Relaxed structures from a DFT study of these cases:
- (cyclopentadienyl)tris(dimethylamido)hafnium adsorbed on Si(100)-(2×1), with one NH2 and one H on each dimer, and every NH2 on the same side of the row
- the reaction N-H* + HfCp(NMe2)3 → N-Hf(C5H5)(NMe2)2* + HNMe2 (HfCp(NMe2)3 = (cyclopentadienyl)tris(dimethylamido)hafnium) on Si(100)-(2×1), with one NH2 and one H on each dimer, and every NH2 on the same side of the row
- the reaction Si-H* + HfCp(NMe2)3 → Si-Hf(C5H5)(NMe2)2* + HNMe2 (HfCp(NMe2)3 = (cyclopentadienyl)tris(dimethylamido)hafnium) on Si(100)-(2×1), with one NH2 and one H on each dimer, and every NH2 on the same side of the row
- the reaction N-H* + HfCp(NMe2)3 → N-Hf(NMe2)3* + CpH (HfCp(NMe2)3 = (cyclopentadienyl)tris(dimethylamido)hafnium) on Si(100)-(2×1), with one NH2 and one H on each dimer, and every NH2 on the same side of the row

They can include metastable forms and reference structures, such as a clean host or a free molecule. Learned potentials proposed many of the starting structures, and made any amorphous part.

A slab (C9H44HfN6Si56), relaxed in r2SCAN+rVV10 with the first 32 atoms held:
116
Lattice="10.8715 0 0 0 10.8715 0 0 0 32.5" pbc="T T F"
H 0.806 0.806 6.006
H 6.239 0.804 6
H 1.912 1.912 6.006
H 7.35 1.914 6
H 3.524 3.524 6.006
H 8.957 3.522 6
H 4.63 4.63 6.006
H 10.068 4.632 6
H 0.804 6.239 6
H 6.242 6.242 6.006
H 7.348 7.348 6.006
H 1.914 7.35 6
H 3.522 8.957 6
H 8.959 8.959 6.006
H 4.632 10.068 6
H 10.066 10.066 6.006
Si 0 0 6.928
Si 5.436 0 6.928
Si 2.718 2.718 6.928
Si 8.154 2.718 6.928
Si 0 5.436 6.928
Si 5.436 5.436 6.928
Si 2.718 8.154 6.928
Si 8.154 8.154 6.928
Si 4.077 1.359 8.287
Si 9.513 1.359 8.287
Si 1.359 4.077 8.287
Si 6.795 4.077 8.287
Si 4.077 6.795 8.287
Si 9.513 6.795 8.287
Si 1.359 9.513 8.287
Si 6.795 9.513 8.287
Si 8.131 0.027 9.646
Si 5.465 2.694 9.64
Si 10.846 2.738 9.645
Si 8.175 5.41 9.645
Si 2.696 5.46 9.642
Si 0.019 8.139 9.642
Si 5.411 8.177 9.643
Si 2.738 10.849 9.646
Si 1.349 1.352 10.924
Si 4.087 4.078 10.909
Si 6.791 6.793 10.917
Si 9.515 9.524 10.926
Si 6.799 1.365 11.088
Si 9.502 4.064 11.085
Si 1.357 6.801 11.072
Si 4.082 9.518 11.083
Si 2.734 2.708 12.211
Si 5.443 5.427 12.242
Si 8.152 8.156 12.225
Si 10.865 0.004 12.269
Si 8.158 2.703 12.512
Si 10.869 5.431 12.456
Si 2.721 8.154 12.471
Si 5.453 10.869 12.485
Si 4.007 1.43 13.715
Si 1.436 3.994 13.671
Si 4.138 6.712 13.711
Si 9.435 6.858 13.695
Si 6.885 9.434 13.73
Si 1.299 9.581 13.734
Si 9.573 1.264 13.789
Si 6.722 4.148 13.752
Si 2.204 0.531 14.93
Si 4.897 3.238 14.937
Si 3.178 4.93 14.944
Si 7.643 5.968 14.935
Si 5.91 7.648 14.945
Si 10.373 8.628 14.919
Si 0.489 2.268 14.955
Si 8.647 10.332 15.049
H 2.615 0.164 16.327
H 5.216 2.862 16.349
H 8.033 5.649 16.345
H 10.782 8.14 16.275
N 0.049 2.938 16.483
N 2.626 5.242 16.578
H 1.801 5.829 16.637
N 5.387 7.95 16.586
H 7.1 10.788 16.639
H 4.515 8.455 16.687
N 8.113 10.664 16.666
H 0.755 3.473 16.974
H 10.285 2.469 17.119
H 7.982 3.52 17.15
H 3.329 5.62 17.203
H 6.073 8.359 17.207
H 0.51 10.167 17.245
H 6.966 2.137 17.566
C 7.614 2.911 17.986
C 0.119 10.23 18.249
H 9.895 8.304 18.482
Hf 8.668 0.301 18.611
H 6.981 3.551 18.618
H 9.84 4.11 18.716
N 8.711 2.326 18.75
H 0.836 1.348 18.913
C 10.211 9.246 18.908
C 0.297 0.44 19.137
H 7.16 8.697 19.159
H 5.479 9.222 19.348
C 9.465 3.358 19.425
N 6.927 10.749 19.58
C 6.504 9.372 19.72
H 5.034 0.714 20.003
H 10.315 2.937 19.961
H 8.836 3.89 20.153
C 9.91 9.723 20.205
C 10.494 0.135 20.342
C 6.078 0.764 20.346
H 6.417 1.796 20.252
H 6.517 9.041 20.771
H 9.323 9.21 20.953
H 10.425 0.769 21.214
H 6.079 0.502 21.416

A slab (C9H44HfN6Si56), relaxed in r2SCAN+rVV10 with the first 32 atoms held:
116
Lattice="10.8715 0 0 0 10.8715 0 0 0 32.5" pbc="T T F"
H 0.806 0.806 6.006
H 6.239 0.804 6
H 1.912 1.912 6.006
H 7.35 1.914 6
H 3.524 3.524 6.006
H 8.957 3.522 6
H 4.63 4.63 6.006
H 10.068 4.632 6
H 0.804 6.239 6
H 6.242 6.242 6.006
H 7.348 7.348 6.006
H 1.914 7.35 6
H 3.522 8.957 6
H 8.959 8.959 6.006
H 4.632 10.068 6
H 10.066 10.066 6.006
Si 0 0 6.928
Si 5.436 0 6.928
Si 2.718 2.718 6.928
Si 8.154 2.718 6.928
Si 0 5.436 6.928
Si 5.436 5.436 6.928
Si 2.718 8.154 6.928
Si 8.154 8.154 6.928
Si 4.077 1.359 8.287
Si 9.513 1.359 8.287
Si 1.359 4.077 8.287
Si 6.795 4.077 8.287
Si 4.077 6.795 8.287
Si 9.513 6.795 8.287
Si 1.359 9.513 8.287
Si 6.795 9.513 8.287
Si 8.132 0.026 9.646
Si 5.465 2.693 9.641
Si 10.847 2.737 9.645
Si 8.176 5.409 9.644
Si 2.697 5.459 9.642
Si 0.02 8.138 9.643
Si 5.411 8.176 9.643
Si 2.738 10.849 9.646
Si 1.349 1.351 10.926
Si 4.087 4.077 10.91
Si 6.792 6.792 10.916
Si 9.516 9.523 10.926
Si 6.8 1.364 11.089
Si 9.502 4.062 11.085
Si 1.357 6.8 11.072
Si 4.082 9.518 11.083
Si 2.735 2.707 12.213
Si 5.444 5.426 12.241
Si 8.153 8.154 12.224
Si 10.865 0.003 12.271
Si 8.159 2.701 12.514
Si -0.001 5.428 12.456
Si 2.723 8.153 12.471
Si 5.454 10.868 12.485
Si 4.008 1.428 13.716
Si 1.437 3.992 13.674
Si 4.14 6.711 13.711
Si 9.435 6.855 13.693
Si 6.886 9.432 13.729
Si 1.302 9.579 13.734
Si 9.574 1.262 13.792
Si 6.723 4.146 13.751
Si 2.205 0.528 14.931
Si 4.899 3.237 14.938
Si 3.18 4.93 14.944
Si 7.645 5.965 14.936
Si 5.913 7.646 14.946
Si 10.376 8.622 14.916
Si 0.49 2.266 14.959
Si 8.649 10.325 15.049
H 2.618 0.162 16.327
H 8.035 5.643 16.345
H 10.782 8.132 16.272
H 5.22 2.862 16.35
N 0.051 2.933 16.488
N 2.631 5.247 16.577
H 1.807 5.835 16.637
N 5.391 7.951 16.587
H 7.104 10.766 16.645
H 4.523 8.464 16.687
N 8.118 10.646 16.669
H 0.756 3.471 16.978
H 10.293 2.458 17.126
H 7.983 3.498 17.164
H 3.336 5.626 17.2
H 6.081 8.354 17.208
H 0.522 10.145 17.241
H 6.972 2.11 17.572
C 7.617 2.884 17.997
C 0.131 10.205 18.245
H 9.913 8.275 18.476
Hf 8.678 0.272 18.615
H 6.982 3.518 18.632
H 9.837 4.087 18.741
N 8.715 2.298 18.759
H 0.845 1.323 18.912
C 10.226 9.217 18.902
C 0.308 0.413 19.134
H 7.186 8.659 19.165
C 9.464 3.327 19.443
H 5.503 9.17 19.371
N 6.941 10.71 19.587
C 6.53 9.329 19.733
H 5.043 0.66 20.015
H 10.315 2.905 19.977
H 8.832 3.851 20.175
C 9.926 9.691 20.201
C 10.506 0.104 20.34
H 6.418 1.753 20.259
C 6.087 0.719 20.356
H 6.557 8.999 20.784
H 9.342 9.175 20.948
H 10.437 0.737 21.213
H 6.094 0.459 21.425

A slab (H28N4Si56), relaxed in r2SCAN+rVV10 with the first 32 atoms held:
88
Lattice="10.8715 0 0 0 10.8715 0 0 0 32.5" pbc="T T F"
H 0.806 0.806 6.005
H 6.239 0.804 6
H 1.912 1.912 6.005
H 7.35 1.914 6
H 3.524 3.524 6.005
H 8.957 3.522 6
H 4.63 4.63 6.005
H 10.068 4.632 6
H 0.804 6.239 6
H 6.242 6.242 6.005
H 7.348 7.348 6.005
H 1.914 7.35 6
H 3.522 8.957 6
H 8.959 8.959 6.005
H 4.632 10.068 6
H 10.066 10.066 6.005
Si 0 0 6.928
Si 5.436 0 6.928
Si 2.718 2.718 6.928
Si 8.154 2.718 6.928
Si 0 5.436 6.928
Si 5.436 5.436 6.928
Si 2.718 8.154 6.928
Si 8.154 8.154 6.928
Si 4.077 1.359 8.287
Si 9.513 1.359 8.287
Si 1.359 4.077 8.287
Si 6.795 4.077 8.287
Si 4.077 6.795 8.287
Si 9.513 6.795 8.287
Si 1.359 9.513 8.287
Si 6.795 9.513 8.287
Si 8.13 0.023 9.645
Si 5.458 2.693 9.641
Si 10.849 2.741 9.644
Si 8.177 5.415 9.643
Si 2.695 5.459 9.643
Si 0.018 8.133 9.643
Si 5.413 8.177 9.644
Si 2.742 10.85 9.643
Si 1.361 1.36 10.919
Si 4.075 4.072 10.915
Si 6.799 6.799 10.921
Si 9.508 9.512 10.925
Si 6.792 1.357 11.082
Si 9.512 4.077 11.081
Si 1.356 6.796 11.078
Si 4.081 9.517 11.083
Si 2.721 2.715 12.24
Si 5.447 5.421 12.224
Si 0.006 10.866 12.234
Si 8.15 8.157 12.253
Si 8.157 2.709 12.477
Si 0.007 5.431 12.478
Si 2.721 8.153 12.471
Si 5.443 10.868 12.492
Si 9.604 1.293 13.719
Si 4.004 1.43 13.732
Si 1.447 4.013 13.729
Si 6.731 4.145 13.724
Si 4.162 6.717 13.693
Si 9.443 6.857 13.724
Si 1.299 9.587 13.725
Si 6.877 9.449 13.758
Si 2.206 0.511 14.948
Si 4.929 3.23 14.937
Si 7.636 5.953 14.931
Si 10.376 8.651 14.929
Si 0.514 2.236 14.966
Si 3.242 4.958 14.96
Si 5.905 7.664 14.956
Si 8.697 10.383 14.971
H 2.577 0.136 16.348
H 5.306 2.857 16.34
H 8.014 5.572 16.331
H 10.747 8.281 16.335
N 5.287 8.126 16.508
N 8.466 0.001 16.632
N 0.181 2.735 16.604
N 2.953 5.495 16.599
H 10.581 3.624 16.707
H 2.368 6.317 16.691
H 7.797 0.738 16.816
H 4.778 7.419 17.024
H 5.854 8.686 17.127
H 10.582 2.046 17.179
H 2.615 4.785 17.238
H 8.378 10.15 17.332

A slab (C9H44HfN6Si56), relaxed in r2SCAN+rVV10 with the first 32 atoms held:
116
Lattice="10.8715 0 0 0 10.8715 0 0 0 32.5" pbc="T T F"
H 0.806 0.806 6.005
H 6.239 0.804 6
H 1.912 1.912 6.005
H 7.35 1.914 6
H 3.524 3.524 6.005
H 8.957 3.522 6
H 4.63 4.63 6.005
H 10.068 4.632 6
H 0.804 6.239 6
H 6.242 6.242 6.005
H 7.348 7.348 6.005
H 1.914 7.35 6
H 3.522 8.957 6
H 8.959 8.959 6.005
H 4.632 10.068 6
H 10.066 10.066 6.005
Si 0 0 6.928
Si 5.436 0 6.928
Si 2.718 2.718 6.928
Si 8.154 2.718 6.928
Si 0 5.436 6.928
Si 5.436 5.436 6.928
Si 2.718 8.154 6.928
Si 8.154 8.154 6.928
Si 4.077 1.359 8.287
Si 9.513 1.359 8.287
Si 1.359 4.077 8.287
Si 6.795 4.077 8.287
Si 4.077 6.795 8.287
Si 9.513 6.795 8.287
Si 1.359 9.513 8.287
Si 6.795 9.513 8.287
Si 8.124 0.026 9.646
Si 5.46 2.682 9.64
Si 10.841 2.742 9.647
Si 8.175 5.421 9.642
Si 2.702 5.456 9.637
Si 0.013 8.134 9.64
Si 2.749 10.851 9.64
Si 5.416 8.179 9.656
Si 1.369 1.36 10.907
Si 4.081 4.064 10.906
Si 6.805 6.797 10.936
Si 9.495 9.508 10.921
Si 6.778 1.344 11.096
Si 9.487 4.072 11.083
Si 1.367 6.802 11.058
Si 4.099 9.546 11.096
Si 2.726 2.715 12.232
Si 5.475 5.378 12.222
Si 0.017 10.856 12.204
Si 8.132 8.18 12.278
Si 0.01 5.433 12.435
Si 2.737 8.165 12.446
Si 8.115 2.709 12.492
Si 5.439 0.017 12.562
Si 4.181 6.706 13.622
Si 9.597 1.281 13.66
Si 1.433 4.017 13.686
Si 9.47 6.857 13.681
Si 1.315 9.591 13.708
Si 4.004 1.513 13.785
Si 6.663 4.089 13.803
Si 6.869 9.441 13.852
Si 2.177 0.547 14.925
Si 0.472 2.251 14.906
Si 3.191 5.014 14.904
Si 7.698 5.91 14.875
Si 10.407 8.631 14.904
Si 5.934 7.536 14.958
Si 8.768 10.386 14.973
Si 4.872 3.256 15.19
H 4.771 10.237 16.024
H 2.22 6.758 16.125
H 5.893 0.712 16.217
H 2.487 0.197 16.349
H 8.1 5.626 16.292
H 10.782 8.257 16.311
N 2.688 5.888 16.36
N 0.06 2.762 16.533
N 8.75 0.073 16.63
H 10.412 3.632 16.569
N 5.327 7.623 16.587
C 5.439 10.72 16.748
H 4.505 7.054 16.775
H 8.135 0.846 16.868
H 10.411 2.057 17.048
H 2.1 5.401 17.024
H 6.255 10.029 16.981
H 5.982 7.572 17.354
H 8.689 10.242 17.355
H 2.13 3.508 17.6
Hf 5.031 2.257 17.839
H 6.949 4.337 17.79
N 4.734 0.293 17.93
H 8.561 3.66 17.93
H 3.389 9.552 18.043
H 4.135 5.207 18.341
N 6.992 2.324 18.407
C 2.857 3.381 18.39
C 7.564 3.655 18.39
C 4.118 10.091 18.662
C 3.91 4.25 18.788
H 4.867 9.353 18.982
H 2.252 1.384 19.117
H 8.753 1.385 19.109
C 2.908 2.236 19.205
H 7.25 0.458 19.317
C 7.681 1.461 19.341
H 7.662 4.078 19.402
H 3.615 10.474 19.549
C 4.601 3.632 19.854
C 3.995 2.376 20.1
H 7.602 1.84 20.373
H 5.457 4.034 20.376
H 4.314 1.655 20.839

A slab (C9H44HfN6Si56), relaxed in r2SCAN+rVV10 with the first 32 atoms held:
116
Lattice="10.8715 0 0 0 10.8715 0 0 0 32.5" pbc="T T F"
H 0.806 0.806 6.005
H 6.239 0.804 6
H 1.912 1.912 6.005
H 7.35 1.914 6
H 3.524 3.524 6.005
H 8.957 3.522 6
H 4.63 4.63 6.005
H 10.068 4.632 6
H 0.804 6.239 6
H 6.242 6.242 6.005
H 7.348 7.348 6.005
H 1.914 7.35 6
H 3.522 8.957 6
H 8.959 8.959 6.005
H 4.632 10.068 6
H 10.066 10.066 6.005
Si 0 0 6.928
Si 5.436 0 6.928
Si 2.718 2.718 6.928
Si 8.154 2.718 6.928
Si 0 5.436 6.928
Si 5.436 5.436 6.928
Si 2.718 8.154 6.928
Si 8.154 8.154 6.928
Si 4.077 1.359 8.287
Si 9.513 1.359 8.287
Si 1.359 4.077 8.287
Si 6.795 4.077 8.287
Si 4.077 6.795 8.287
Si 9.513 6.795 8.287
Si 1.359 9.513 8.287
Si 6.795 9.513 8.287
Si 8.123 0.028 9.646
Si 5.459 2.686 9.64
Si 10.846 2.741 9.649
Si 8.177 5.42 9.642
Si 2.7 5.455 9.639
Si 0.014 8.132 9.639
Si 2.749 10.85 9.64
Si 5.416 8.181 9.654
Si 1.374 1.361 10.913
Si 4.079 4.064 10.911
Si 6.803 6.797 10.931
Si 9.495 9.506 10.916
Si 6.781 1.353 11.095
Si 9.492 4.073 11.083
Si 1.36 6.798 11.061
Si 4.098 9.544 11.095
Si 2.738 2.707 12.246
Si 5.471 5.386 12.221
Si 0.013 10.856 12.198
Si 8.134 8.175 12.27
Si 0.006 5.429 12.448
Si 2.734 8.159 12.441
Si 8.121 2.718 12.492
Si 5.438 0.026 12.552
Si 4.176 6.71 13.63
Si 9.595 1.279 13.658
Si 1.442 4.012 13.695
Si 9.452 6.851 13.693
Si 1.313 9.586 13.692
Si 4.02 1.505 13.809
Si 6.669 4.106 13.795
Si 6.869 9.455 13.824
Si 2.184 0.524 14.921
Si 0.478 2.235 14.9
Si 3.208 5.003 14.915
Si 7.654 5.938 14.892
Si 10.407 8.63 14.889
Si 5.904 7.602 14.951
Si 8.76 10.375 14.958
Si 4.909 3.255 15.196
H 2.28 6.732 16.195
H 2.482 0.124 16.336
H 8.041 5.636 16.306
H 10.774 8.27 16.303
N 2.695 5.827 16.396
N 0.05 2.737 16.524
N 5.244 7.842 16.548
H 10.366 3.584 16.551
N 8.71 10.854 16.638
H 4.784 0.519 16.824
H 4.55 7.149 16.816
H 6.086 10.239 16.928
H 7.958 0.589 16.956
H 10.425 2.018 17.042
H 2.041 5.323 16.983
H 5.888 7.993 17.313
H 8.834 10.101 17.301
H 2.189 3.269 17.406
C 5.475 0.04 17.539
H 8.226 2.744 17.802
H 8.748 4.433 17.805
Hf 5.331 2.802 17.941
N 6.28 1.033 18.23
C 2.863 3.162 18.244
H 4.868 10.303 18.224
C 8.153 3.687 18.346
H 2.8 0.962 18.529
N 6.769 4.129 18.463
H 7.32 6.152 18.538
H 3.508 5.233 18.736
C 3.151 1.927 18.866
C 3.523 4.181 18.976
C 6.726 5.424 19.107
H 7.692 10.583 19.086
H 5.707 5.802 19.171
H 8.615 3.554 19.336
C 6.982 0.498 19.372
H 7.542 1.286 19.878
C 4.003 2.171 19.965
C 4.23 3.567 20.036
H 6.287 0.048 20.097
H 7.149 5.382 20.123
H 4.414 1.426 20.63
H 4.847 4.07 20.765

A slab (H28N4Si56), relaxed in r2SCAN+rVV10 with the first 32 atoms held:
88
Lattice="10.8715 0 0 0 10.8715 0 0 0 32.5" pbc="T T F"
H 0.806 0.806 6.006
H 6.239 0.804 6
H 1.912 1.912 6.006
H 7.35 1.914 6
H 3.524 3.524 6.006
H 8.957 3.522 6
H 4.63 4.63 6.006
H 10.068 4.632 6
H 0.804 6.239 6
H 6.242 6.242 6.006
H 7.348 7.348 6.006
H 1.914 7.35 6
H 3.522 8.957 6
H 8.959 8.959 6.006
H 4.632 10.068 6
H 10.066 10.066 6.006
Si 0 0 6.928
Si 5.436 0 6.928
Si 2.718 2.718 6.928
Si 8.154 2.718 6.928
Si 0 5.436 6.928
Si 5.436 5.436 6.928
Si 2.718 8.154 6.928
Si 8.154 8.154 6.928
Si 4.077 1.359 8.287
Si 9.513 1.359 8.287
Si 1.359 4.077 8.287
Si 6.795 4.077 8.287
Si 4.077 6.795 8.287
Si 9.513 6.795 8.287
Si 1.359 9.513 8.287
Si 6.795 9.513 8.287
Si 8.13 0.023 9.643
Si 5.456 2.696 9.644
Si 10.849 2.741 9.645
Si 8.18 5.412 9.642
Si 2.695 5.459 9.644
Si 0.023 8.13 9.643
Si 5.413 8.178 9.644
Si 2.739 10.853 9.644
Si 1.361 1.364 10.925
Si 4.072 4.075 10.923
Si 6.798 6.794 10.915
Si 9.513 9.511 10.917
Si 6.794 1.36 11.079
Si 9.516 4.08 11.084
Si 1.357 6.791 11.082
Si 4.074 9.515 11.081
Si 5.446 5.427 12.23
Si 8.16 8.146 12.235
Si 0.004 10.865 12.234
Si 2.713 2.724 12.254
Si 5.438 0 12.48
Si 8.16 2.712 12.475
Si 0.013 5.427 12.49
Si 2.718 8.151 12.476
Si 9.58 1.271 13.717
Si 4.005 1.429 13.73
Si 6.734 4.146 13.722
Si 4.161 6.721 13.706
Si 9.445 6.861 13.724
Si 6.866 9.43 13.717
Si 1.286 9.579 13.728
Si 1.432 4.001 13.764
Si 2.214 0.5 14.942
Si 4.935 3.226 14.937
Si 7.64 5.952 14.928
Si 10.357 8.664 14.94
Si 0.486 2.183 14.969
Si 3.248 4.954 14.967
Si 5.917 7.668 14.96
Si 8.635 10.36 14.964
H 2.578 0.136 16.348
H 5.308 2.855 16.342
H 8.018 5.569 16.327
H 10.736 8.287 16.34
N 5.376 8.185 16.522
N 10.848 2.416 16.625
N 3.013 5.504 16.612
N 8.108 10.682 16.598
H 7.245 0.334 16.677
H 2.384 6.287 16.735
H 10.096 3.073 16.787
H 4.853 7.506 17.061
H 6.049 8.667 17.105
H 8.802 0.241 17.198
H 0.697 2.554 17.32
H 2.809 4.805 17.314

A slab (C6H45HfN7Si56), relaxed in r2SCAN+rVV10 with the first 32 atoms held:
115
Lattice="10.8715 0 0 0 10.8715 0 0 0 32.5" pbc="T T F"
H 0.806 0.806 6.006
H 6.239 0.804 6
H 1.912 1.912 6.006
H 7.35 1.914 6
H 3.524 3.524 6.006
H 8.957 3.522 6
H 4.63 4.63 6.006
H 10.068 4.632 6
H 0.804 6.239 6
H 6.242 6.242 6.006
H 7.348 7.348 6.006
H 1.914 7.35 6
H 3.522 8.957 6
H 8.959 8.959 6.006
H 4.632 10.068 6
H 10.066 10.066 6.006
Si 0 0 6.928
Si 5.436 0 6.928
Si 2.718 2.718 6.928
Si 8.154 2.718 6.928
Si 0 5.436 6.928
Si 5.436 5.436 6.928
Si 2.718 8.154 6.928
Si 8.154 8.154 6.928
Si 4.077 1.359 8.287
Si 9.513 1.359 8.287
Si 1.359 4.077 8.287
Si 6.795 4.077 8.287
Si 4.077 6.795 8.287
Si 9.513 6.795 8.287
Si 1.359 9.513 8.287
Si 6.795 9.513 8.287
Si 8.129 0.024 9.644
Si 5.453 2.694 9.643
Si 10.849 2.742 9.642
Si 8.176 5.421 9.645
Si 2.695 5.459 9.643
Si 0.02 8.126 9.642
Si 5.415 8.177 9.646
Si 2.747 10.85 9.643
Si 1.366 1.363 10.914
Si 4.071 4.075 10.922
Si 6.8 6.805 10.93
Si 9.504 9.503 10.915
Si 6.784 1.355 11.081
Si 9.516 4.083 11.077
Si 1.359 6.792 11.082
Si 4.085 9.517 11.085
Si 5.45 5.42 12.23
Si 0.022 10.845 12.207
Si 2.708 2.725 12.252
Si 8.148 8.168 12.265
Si 8.15 2.72 12.458
Si 0.008 5.43 12.487
Si 2.728 8.149 12.471
Si 5.443 10.864 12.503
Si 9.587 1.266 13.648
Si 3.998 1.434 13.728
Si 6.737 4.145 13.731
Si 4.166 6.716 13.698
Si 9.449 6.868 13.722
Si 1.292 9.569 13.722
Si 1.432 4.009 13.766
Si 6.888 9.465 13.787
Si 2.204 0.498 14.938
Si 0.461 2.17 14.91
Si 4.936 3.221 14.939
Si 7.648 5.957 14.926
Si 10.356 8.673 14.929
Si 3.256 4.952 14.972
Si 5.91 7.664 14.97
Si 8.688 10.448 15.005
H 2.572 0.149 16.345
H 5.287 2.839 16.343
H 8.045 5.568 16.315
H 10.751 8.284 16.324
N 5.274 8.088 16.525
N 8.372 0.138 16.595
N 10.684 2.48 16.558
H 10.115 3.328 16.553
N 3.012 5.48 16.624
H 2.276 6.157 16.787
H 4.695 7.386 16.971
H 7.751 10.355 17.068
H 0.558 2.642 17.23
H 5.859 8.553 17.205
H 2.984 4.772 17.345
H 0.496 10.275 17.947
H 6.051 0.801 17.982
H 6.91 4.735 18.105
Hf 9.012 1.374 18.192
H 9.355 5.314 18.19
H 6.427 3.06 18.371
N 8.506 3.377 18.421
C 7.15 3.821 18.67
H 10.48 4.062 18.746
H 1.786 0.286 18.777
C 9.444 4.409 18.813
C 0.768 10.754 18.892
C 6.201 0.434 19.002
H 5.845 10.261 19.03
N 10.686 0.912 19.238
N 7.587 0.534 19.407
H 5.533 1.009 19.662
H 6.982 4.04 19.737
H 0.815 9.969 19.663
H 9.285 4.728 19.857
H 1.125 2.109 20.398
C 0.154 1.593 20.468
H 10.268 2.342 20.72
C 7.767 10.867 20.737
H 7.447 9.815 20.793
H 8.816 0.04 21.032
H 0.221 0.895 21.316
H 7.177 0.548 21.485

A slab (C6H45HfN7Si56), relaxed in r2SCAN+rVV10 with the first 32 atoms held:
115
Lattice="10.8715 0 0 0 10.8715 0 0 0 32.5" pbc="T T F"
H 0.806 0.806 6.006
H 6.239 0.804 6
H 1.912 1.912 6.006
H 7.35 1.914 6
H 3.524 3.524 6.006
H 8.957 3.522 6
H 4.63 4.63 6.006
H 10.068 4.632 6
H 0.804 6.239 6
H 6.242 6.242 6.006
H 7.348 7.348 6.006
H 1.914 7.35 6
H 3.522 8.957 6
H 8.959 8.959 6.006
H 4.632 10.068 6
H 10.066 10.066 6.006
Si 0 0 6.928
Si 5.436 0 6.928
Si 2.718 2.718 6.928
Si 8.154 2.718 6.928
Si 0 5.436 6.928
Si 5.436 5.436 6.928
Si 2.718 8.154 6.928
Si 8.154 8.154 6.928
Si 4.077 1.359 8.287
Si 9.513 1.359 8.287
Si 1.359 4.077 8.287
Si 6.795 4.077 8.287
Si 4.077 6.795 8.287
Si 9.513 6.795 8.287
Si 1.359 9.513 8.287
Si 6.795 9.513 8.287
Si 8.127 0.023 9.645
Si 5.452 2.695 9.644
Si 10.848 2.743 9.642
Si 8.175 5.422 9.645
Si 2.696 5.459 9.646
Si 0.021 8.125 9.641
Si 5.414 8.177 9.648
Si 2.75 10.848 9.64
Si 1.373 1.364 10.905
Si 4.075 4.077 10.927
Si 6.798 6.804 10.933
Si 9.503 9.499 10.912
Si 6.78 1.354 11.083
Si 9.513 4.086 11.076
Si 1.36 6.795 11.084
Si 4.082 9.516 11.088
Si 2.713 2.721 12.25
Si 5.448 5.425 12.24
Si 0.031 10.842 12.188
Si 8.15 8.164 12.266
Si 8.149 2.718 12.455
Si 0.004 5.435 12.485
Si 2.725 8.152 12.48
Si 5.434 10.866 12.507
Si 9.592 1.251 13.62
Si 3.983 1.428 13.743
Si 1.431 4.009 13.749
Si 6.734 4.139 13.735
Si 4.16 6.718 13.717
Si 9.449 6.869 13.733
Si 1.285 9.579 13.721
Si 6.879 9.457 13.779
Si 0.439 2.193 14.898
Si 4.931 3.217 14.946
Si 7.647 5.949 14.936
Si 10.354 8.681 14.936
Si 2.179 0.504 14.96
Si 3.245 4.943 14.977
Si 5.915 7.66 14.983
Si 8.673 10.443 14.984
H 2.576 0.096 16.336
H 9.753 3.241 16.295
H 8.032 5.561 16.335
H 10.751 8.295 16.33
H 5.29 2.852 16.354
N 8.35 0.203 16.547
N 10.549 2.628 16.476
N 2.989 5.442 16.634
N 5.326 8.094 16.555
H 2.256 6.114 16.824
H 7.414 10.853 16.877
H 0.308 3.185 17.047
H 4.713 7.415 16.992
H 5.98 8.46 17.235
H 3.007 4.736 17.356
Hf 9.451 1.059 18.126
H 2.567 1.096 18.198
H 7.034 3.927 18.293
H 8.479 9.013 18.258
H 1.719 9.647 18.279
N 0.543 0.523 18.48
H 1.452 2.429 18.524
H 6.764 2.211 18.64
H 9.373 4.848 18.614
H 0.015 9.364 18.654
C 1.668 1.383 18.765
N 8.759 2.831 18.864
C 7.335 3.093 18.944
C 0.859 10.028 18.852
H 10.604 3.75 19.278
C 9.533 3.978 19.273
C 8.18 9.325 19.262
H 7.102 9.107 19.377
N 8.461 10.727 19.48
H 1.941 1.355 19.832
H 1.108 9.94 19.921
H 7.029 3.348 19.971
H 8.704 8.678 19.983
H 9.274 4.3 20.293
C 8.04 0.246 20.81
H 6.961 0.078 20.959
H 8.245 1.303 20.982
H 8.561 10.54 21.589
